Simulation summary

Within HSE06 ΔSCF on r²SCAN geometries, a Ga atom (with a share of the trapped electrons; neighbours O at 1.86, 1.86 and 2.10 Å; nearest metal Ga at 2.38 Å; 2.36 Å from the defect) at interstitial H (charge -1; as a hydroxyl; nearest metals Ga at 2.4 Å, Ga at 2.4 Å, Ga at 2.5 Å, Ga at 2.5 Å and Ga at 2.6 Å) in amorphous Ga-Zn-O with Ga:Zn = 2:1 (remark: not checked against measurements; a learned potential made the glass; metals trap two of the electrons, and in HSE06 such forms are almost never as stable as charge +1; without the cell's charged background, about 0.2 eV higher per unit of positive charge) is found to have a XPS chemical shift ΔE$_{b}$ of the Ga 2p level relative to its mean in the defect-free film of -0.20 eV.